First-principles data

SCAN predicts that TiIr (Pmma) has a reflectance at 589 nm of 54.47 %, a refractive index at 589 nm of 4.525, a refractive index at 193 nm of 1.217 and an extinction coefficient at 193 nm of 2.813.

PBEsol gives ordered Ta0.5Nb0.5Rh3 (No. 123) (biaxial ε∥ = -1.5%, (001) plane) a reflectance at 589 nm of 61.32 %, a refractive index at 589 nm of 4.590, an extinction coefficient at 589 nm of 4.027, a refractive index at 193 nm of 0.864 and an extinction coefficient at 193 nm of 2.329.

PBEsol predicts that Na2RbAsF6 (No. 225) has a reflectance at 589 nm of 5.460 %, a refractive index at 589 nm of 1.610, an extinction coefficient at 589 nm of 0.000, a refractive index at 193 nm of 1.460 and an extinction coefficient at 193 nm of 0.205.

HSE06+BSE predicts that AlHf2NbO8 (No. 119) (biaxially strained by -2.4% in the (001) plane, cell otherwise fixed) has a reflectance at 589 nm of 13.79 % and a refractive index at 589 nm of 2.181.

WC predicts that Ru2NiAl3 (No. 123) has a reflectance at 589 nm of 45.08 %, a refractive index at 589 nm of 2.409, an extinction coefficient at 589 nm of 2.434, a refractive index at 193 nm of 2.540 and an extinction coefficient at 193 nm of 1.649.

r2SCAN predicts that NbAg3 (P4/nmm) (-1.5% uniaxial strain along [001], other dimensions held) has a reflectance at 589 nm of 66.92 %, a refractive index at 589 nm of 2.096, an extinction coefficient at 589 nm of 3.970, a refractive index at 193 nm of 1.061 and an extinction coefficient at 193 nm of 1.774.

PBEsol predicts that Pt3AgIn2 (No. 123) (remark: doubtful) has a reflectance at 589 nm of 53.95 % and an extinction coefficient at 589 nm of 3.145.

HSE06+BSE gives InCdGaF6 (P312) a reflectance at 589 nm of 9.932 % and a refractive index at 589 nm of 1.920.

TASK gives Ba2CdSeO6 (No. 225) a reflectance at 589 nm of 12.46 %, a refractive index at 589 nm of 2.078, an extinction coefficient at 589 nm of 0.147, a refractive index at 193 nm of 2.206 and an extinction coefficient at 193 nm of 0.199.

TPSS gives PtSiCSn (No. 25) a reflectance at 589 nm of 58.35 %, a refractive index at 589 nm of 2.238, an extinction coefficient at 589 nm of 3.318, a refractive index at 193 nm of 1.759 and an extinction coefficient at 193 nm of 1.905.

r2SCAN gives SrRhO3 (No. 194) a reflectance at 589 nm of 16.08 %, a refractive index at 589 nm of 2.333, an extinction coefficient at 589 nm of 0.099 and a refractive index at 193 nm of 1.427.

PBEsol predicts that tantalum diarsenide (No. 12) has a reflectance at 589 nm of 48.98 %, a refractive index at 589 nm of 4.839, an extinction coefficient at 589 nm of 1.961, a refractive index at 193 nm of 1.715 and an extinction coefficient at 193 nm of 2.714.

r2SCAN gives W5Mo7 (P2/m) (+2% biaxial strain in the (001) plane, other dimensions held) a reflectance at 589 nm of 58.08 %, an extinction coefficient at 589 nm of 3.635, a refractive index at 193 nm of 0.982 and an extinction coefficient at 193 nm of 3.296.

rev-vdW-DF2 gives A7 phosphorus (No. 166) (biaxial ε∥ = -3%, (0001) plane) a reflectance at 589 nm of 57.91 %, a refractive index at 589 nm of 4.547, an extinction coefficient at 589 nm of 3.528, a refractive index at 193 nm of 1.064 and an extinction coefficient at 193 nm of 3.094. In the lab, unstrained P (yellow, I-43m) shows a refractive index of 2.1168.

LDA gives Ti2TaAl3 (Cmmm) a reflectance at 589 nm of 52.35 %, a refractive index at 589 nm of 3.116, an extinction coefficient at 589 nm of 3.036, a refractive index at 193 nm of 1.820 and an extinction coefficient at 193 nm of 2.919.

PBEsol gives Hf5Si3 (P63/mcm) (on the lattice of Ti5Si3) a reflectance at 589 nm of 51.85 %, a refractive index at 589 nm of 3.953, an extinction coefficient at 589 nm of 2.883, a refractive index at 193 nm of 2.213 and an extinction coefficient at 193 nm of 2.144.

r2SCAN gives Li8In (I4/mmm) (on the lattice of Li8Ag) a reflectance at 589 nm of 83.63 %, a refractive index at 589 nm of 0.568, an extinction coefficient at 589 nm of 3.379, a refractive index at 193 nm of 0.506 and an extinction coefficient at 193 nm of 1.184.

r2SCAN predicts that TiNbAl6 (Cmme) (at 2 GPa) has a reflectance at 589 nm of 52.01 %, a refractive index at 589 nm of 4.518, an extinction coefficient at 589 nm of 2.685, a refractive index at 193 nm of 1.308 and an extinction coefficient at 193 nm of 3.288.

SOGGA predicts that InB3NP3 (Pm) (at 6 GPa) has a reflectance at 589 nm of 43.07 %, a refractive index at 193 nm of 1.572 and an extinction coefficient at 193 nm of 2.381.

r2SCAN gives Mo4GeC2P (P-6m2) a reflectance at 589 nm of 59.30 %, a refractive index at 589 nm of 2.715, a refractive index at 193 nm of 2.307 and an extinction coefficient at 193 nm of 2.480.

PBEsol predicts that ScNiCr2O6 (R3) (remark: not the ground state) has a reflectance at 589 nm of 25.33 %, a refractive index at 589 nm of 2.796, an extinction coefficient at 589 nm of 0.753, a refractive index at 193 nm of 1.958 and an extinction coefficient at 193 nm of 1.374.

HSE06+BSE gives Ba2Lu2O5 (No. 12) a reflectance at 589 nm of 11.16 % and a refractive index at 589 nm of 2.003.

HSE06+BSE predicts that NiAs-type BaO (P63/mmc) (on the lattice of RaO) has a reflectance at 589 nm of 13.90 % and a refractive index at 589 nm of 2.189. Experimentally, unstrained BaO (Fm-3m) has a refractive index of 1.98 (at 589.3 nm, 293 K).

PBEsol predicts that Fe5CoAl2 (Pbam) has a reflectance at 589 nm of 63.89 %, a refractive index at 589 nm of 2.994, an extinction coefficient at 589 nm of 4.149, a refractive index at 193 nm of 1.578 and an extinction coefficient at 193 nm of 1.868.